formula & symmetry & theory & enthalpy of formation [eV atom⁻¹] \\
\hline
Th3W4N12 & R3, no. 146 & DFT-r2SCAN & -1.05 \\